First-principles data

formula, case, method, remark, result
perovskite LaLuO3(100)/WSe2 monolayer junction, -, r2SCAN+rVV10, this method missed its lab check, film electronic permittivity (out-of-plane) 4.44
spinel MgSc2S4(110) on top of cuprite Cu2O(110), -, r2SCAN+rVV10 with HSE06 band edges, -, valence-band offset (MgSc2S4 minus Cu2O) -1.11 eV; conduction-band offset (MgSc2S4 minus Cu2O) -0.46 eV
HfN contact to SiGe(100), -, r2SCAN, -, areal energy density of the interface 1.18 J/m2
Au(001) on ZnO(10−10) (wurtzite structure), -, r2SCAN+rVV10, this method failed a lab check: a work of adhesion's change between two substrates, separation work 1.26 J/m2; work of adhesion (limited to the metal's work of cohesion) 1.26 J/m2; wetting angle θ 96 degrees
tetragonal NbPd3(101) contact to monoclinic BaTi2O5(10-1), -, r2SCAN+rVV10 with HSE06 band edges, this method failed a lab check: a barrier's change between two metals on one substrate, n-type SBH 0.38 eV; p-type SBH 3.19 eV
film of Re(0001) on olivine-type BeAl2O4(100), -, r2SCAN+rVV10, this method failed a lab check: a work of adhesion's change between two substrates, separation work 1.67 J/m2; work of adhesion (limited to the metal's work of cohesion) 1.67 J/m2; wetting angle θ 119 degrees
RuB2 contact to β-Ga2O3(010), -, r2SCAN with HSE06 band edges, this method failed its lab check, n-type SBH 0.31 eV; p-type SBH 3.88 eV
2D heterostructure PtTeSe/W0.25Mo0.75S2, -, HSE06 with r2SCAN's spin-orbit shift, -, calculated energy gap of W0.25Mo0.75S2 2.064 eV; calculated energy gap of PtTeSe 1.131 eV
Se impurity on the N site at the Pt(001)/GaN(0001) interface, 1.42×10¹⁴ per cm², HSE06, the cell has a built-in field; a lone dopant may differ; an idealized interface; the same calculation in r2SCAN failed its lab check on Si and Ge, ΦBn 1.81 eV; hole Schottky barrier height 1.39 eV
"carbon impurity on the arsenic site at the Al(001)/GaAs(001) interface, arsenic-terminated", 1.56×10¹⁴ per cm², r2SCAN, an idealized interface; this method failed its lab check on Si and Ge, ΦBn 0.65 eV; hole Schottky barrier height 0.31 eV
"ZnTe–GaSb0.75P0.25 heterointerface, coherently strained to (110)-oriented InAs", -, HSE06+SOC, -, valence-band offset (ZnTe minus GaSb0.75P0.25) -0.667 eV; calculated energy gap of ZnTe 1.990 eV; calculated energy gap of GaSb0.75P0.25 0.380 eV
"Pt2Si contact to Si(110), with interfacial Cl", -, r2SCAN, -, areal energy density of the interface 0.45 J/m2
tetragonal CsAgO(110) on top of tetragonal Ga2AsP(100) [zincblende (110)], -, r2SCAN+rVV10 with HSE06 band edges, -, valence-band offset (CsAgO minus Ga2AsP) -0.23 eV; conduction-band offset (CsAgO minus Ga2AsP) 0.74 eV
C2/c Y2GeO5(10-1) on P-4m2 HgCdTe2(001) [zincblende (100)], -, r2SCAN+rVV10, -, ideal work of separation (W_sep) 0.48 J/m2; closest atomic contact across the interface 2.48 angstrom; interface dipole -0.10 eV
film of Nb(110) on scheelite-type LiYF4(101), -, r2SCAN+rVV10, this method failed a lab check: a work of adhesion's change between two substrates, separation work 0.71 J/m2; work of adhesion (limited to the metal's work of cohesion) 0.71 J/m2; wetting angle θ 135 degrees
Pm-3m NbIr3(100) on I41/amd NbBO4(110), -, r2SCAN+rVV10, this method failed a lab check: work of separation, ideal work of separation (W_sep) 2.36 J/m2
tetragonal SrMoO4(001) on top of cubic CuBr(100), -, r2SCAN+rVV10 with HSE06 band edges, -, valence-band offset (SrMoO4 minus CuBr) -3.45 eV; conduction-band offset (SrMoO4 minus CuBr) -0.46 eV
substitutional Zn on the Ga site at the Ag(110)/GaAs(110) interface, 2.2×10¹⁴ per cm², HSE06, the reference site may not be converged; an idealized interface; the same calculation in r2SCAN failed its lab check on Si and Ge, ΔE_seg (GaAs bulk → interface) -0.84 eV
hexagonal WN(10-12) contact to tetragonal BaTiO3(100), -, r2SCAN+rVV10 with HSE06 band edges, this method failed a lab check: a barrier's change between two metals on one substrate, n-type SBH 0.24 eV; p-type SBH 3.04 eV
hexagonal PdTe(10-10)/1T-PtTe2(0001) junction, -, r2SCAN+rVV10, -, ideal work of separation (W_sep) 0.42 J/m2; closest atomic contact across the interface 3.12 angstrom; work function of PdTe minus that of PtTe2 0.49 eV
a-Sc0.6Al0.4O1.5 on a Si substrate, -, dielectric-dependent PBE0, a learned potential made the glass; this method failed its lab check, calculated energy gap of the insulator 6.452 eV
R-3m Sr3P2O8(0001) on Fm-3m Li3Sb(111), -, r2SCAN+rVV10, -, ideal work of separation (W_sep) 0.93 J/m2; closest atomic contact across the interface 1.87 angstrom; interface dipole -2.83 eV
orthorhombic TiSi(110)/cubic GeTe(110) junction, -, r2SCAN+rVV10, this method failed a lab check: work of separation, ideal work of separation (W_sep) 1.37 J/m2
As substituting for Si at the CoSi2(001)/Si(001) interface with a half monolayer of Co, 1.69×10¹⁴ per cm², r2SCAN, a nearly equal site gives another shift; an idealized interface; this method failed its lab check, ΦBn 0.35 eV; hole Schottky barrier height 0.43 eV